First-principles data

We ran DFT-r2SCAN on Be migration by the interstitial mechanism in W (space group Pm-3n) and found that its QTAIM charge of Be in the ground-state configuration is 1.19 e, its Be magnetic moment in the lowest-energy configuration is 0 μB, its relaxation volume in the lowest-energy state is 9.5 Å^3 and its d$_{min}$(Be-W) in the lowest-energy configuration is 2.02 Å.